Simulation summary

We ran r2SCAN, for the best-conducting or the mean polarisation on TlIrO3 [P63/mmc] (wavelength: 633, thickness: 10) and found that its lowest plasmon energy (best-conducting or mean polarization) is 1.91 eV.

When BaPd<sub>2</sub>P<sub>2</sub> [No. 139] is calculated with r2SCAN, for the best-conducting or the mean polarisation (remark: above a zero of ε1 at 1.80 eV that is too damped to count), the lowest plasmon energy (best-conducting or mean polarization) is 12.32 eV.

We ran r2SCAN, for the best-conducting or the mean polarisation on NiAs-type VP and found that its lowest plasmon energy (best-conducting or mean polarization) is 21.34 eV.

When Li<sub>2</sub>AuIn [No. 216] is calculated with r2SCAN, for the best-conducting or the mean polarisation, the lowest plasmon energy (best-conducting or mean polarization) is 3.08 eV.

When Mg<sub>6</sub>Pd [No. 139] (wavelength: 532, thickness: 10) is calculated with PBE, for the best-conducting or the mean polarisation, the lowest plasmon energy (best-conducting or mean polarization) is 10.56 eV.

We ran r2SCAN, for the best-conducting or the mean polarisation on Na<sub>6</sub>Pd<sub>2</sub>As [No. 189] and found that its lowest plasmon energy (best-conducting or mean polarization) is 5.66 eV.

We ran r2SCAN, for the best-conducting or the mean polarisation on Pd<sub>2</sub>AuBi [No. 225] and found that its lowest plasmon energy (best-conducting or mean polarization) is 11.29 eV.

We ran r2SCAN, for the best-conducting or the mean polarisation on BaCuAg [No. 187] (wavelength: 633, thickness: 10) and found that its lowest plasmon energy (best-conducting or mean polarization) is 5.88 eV.

We ran PBEsol, for the best-conducting or the mean polarisation on SrSb3 [Pm-3m] (wavelength: 532, thickness: 10) and found that its lowest plasmon energy (best-conducting or mean polarization) is 13.98 eV.

When Li2BiSb [P4/mmm] is calculated with r2SCAN, for the best-conducting or the mean polarisation, the lowest plasmon energy (best-conducting or mean polarization) is 3.93 eV.

We ran r2SCAN, for the best-conducting or the mean polarisation on Mg<sub>2</sub>PdSi [No. 216] and found that its lowest plasmon energy (best-conducting or mean polarization) is 14.81 eV.

When BaPt<sub>2</sub>Bi<sub>2</sub> [No. 139] (wavelength: 633, thickness: 10) is calculated with PBEsol, for the best-conducting or the mean polarisation (remark: above a zero of ε1 at 0.97 eV that is too damped to count), the lowest plasmon energy (best-conducting or mean polarization) is 10.69 eV.

When Ba<sub>2</sub>SrHg<sub>2</sub> [No. 139] is calculated with r2SCAN+rVV10, for the best-conducting or the mean polarisation (remark: above a zero of ε1 at 4.01 eV that is too damped to count), the lowest plasmon energy (best-conducting or mean polarization) is 6.52 eV.

We ran r2SCAN+rVV10, for the best-conducting or the mean polarisation on LiCaBi2I [P4/nmm] and found that its lowest plasmon energy (best-conducting or mean polarization) is 14.44 eV.

When Sc<sub>2</sub>NF<sub>2</sub> [No. 164] (wavelength: 633, thickness: 10) is calculated with PBE, for the best-conducting or the mean polarisation, the lowest plasmon energy (best-conducting or mean polarization) is 2.05 eV and the photon energy at which the imaginary part of the interband dielectric function reaches 1 (highest-conductivity polarization or polarization average) is 2.22 eV.

We ran PBEsol, for the best-conducting or the mean polarisation on Na<sub>2</sub>AlO<sub>2</sub> [No. 166] (wavelength: 633, thickness: 10) and found that its lowest plasmon energy (best-conducting or mean polarization) is 2.70 eV and its photon energy at which the imaginary part of the interband dielectric function reaches 1 (highest-conductivity polarization or polarization average) is 7.23 eV.

When CaNiGeH [P4/nmm] (wavelength: 633, thickness: 10) is calculated with PBEsol, for the best-conducting or the mean polarisation, the lowest plasmon energy (best-conducting or mean polarization) is 14.72 eV.

We ran r2SCAN+rVV10, for the best-conducting or the mean polarisation on BaPtZn<sub>4</sub> [No. 187] and found that its lowest plasmon energy (best-conducting or mean polarization) is 10.51 eV.

When LuCo2Si2 [I4/mmm] is calculated with r2SCAN, for the best-conducting or the mean polarisation (remark: above a zero of ε1 at 1.96 eV that is too damped to count), the lowest plasmon energy (best-conducting or mean polarization) is 17.95 eV.

When Ti<sub>2</sub>Pd<sub>2</sub>In [No. 127] is calculated with r2SCAN, for the best-conducting or the mean polarisation (remark: above a zero of ε1 at 3.13 eV that is too damped to count), the lowest plasmon energy (best-conducting or mean polarization) is 12.32 eV.

When TaCoP [No. 62] (wavelength: 633, thickness: 10) is calculated with r2SCAN, for the best-conducting or the mean polarisation (remark: above a zero of ε1 at 0.37 eV that is too damped to count), the lowest plasmon energy (best-conducting or mean polarization) is 23.46 eV.

When SrRh<sub>4</sub>Ge<sub>6</sub> [No. 187] (wavelength: 633, thickness: 10) is calculated with PBEsol, for the best-conducting or the mean polarisation, the lowest plasmon energy (best-conducting or mean polarization) is 17.45 eV.

We ran r2SCAN, for the best-conducting or the mean polarisation on YNi2Si2 [I4/mmm] (remark: above a zero of ε1 at 2.23 eV that is too damped to count) and found that its lowest plasmon energy (best-conducting or mean polarization) is 16.80 eV.

We ran r2SCAN, for the best-conducting or the mean polarisation on Pd<sub>2</sub>GaSb [No. 187] (wavelength: 633, thickness: 10) and found that its lowest plasmon energy (best-conducting or mean polarization) is 15.87 eV.

We ran r2SCAN, for the best-conducting or the mean polarisation on MgHgCd [No. 107] and found that its lowest plasmon energy (best-conducting or mean polarization) is 8.37 eV.

When C15 LuIr<sub>2</sub> is calculated with r2SCAN, for the best-conducting or the mean polarisation (remark: above a zero of ε1 at 0.38 eV that is too damped to count), the lowest plasmon energy (best-conducting or mean polarization) is 15.72 eV.

We ran r2SCAN, for the best-conducting or the mean polarisation on Pt<sub>2</sub>NiGe [No. 140] and found that its lowest plasmon energy (best-conducting or mean polarization) is 15.99 eV.

We ran r2SCAN+rVV10, for the best-conducting or the mean polarisation on LiZrRuRh [No. 216] and found that its lowest plasmon energy (best-conducting or mean polarization) is 11.06 eV.

We ran r2SCAN, for the best-conducting or the mean polarisation on CaHgC4 [P6/mmm] and found that its lowest plasmon energy (best-conducting or mean polarization) is 6.80 eV.

When TaTe<sub>4</sub> [No. 124] is calculated with r2SCAN, for the best-conducting or the mean polarisation, the lowest plasmon energy (best-conducting or mean polarization) is 0.93 eV.

When Li2Pt3Cd7 [P-3m1] is calculated with r2SCAN, for the best-conducting or the mean polarisation, the lowest plasmon energy (best-conducting or mean polarization) is 10.71 eV.

We ran r2SCAN, for the best-conducting or the mean polarisation on Y<sub>2</sub>Ir<sub>2</sub>In [No. 71] (remark: above a zero of ε1 at 2.24 eV that is too damped to count) and found that its lowest plasmon energy (best-conducting or mean polarization) is 12.68 eV.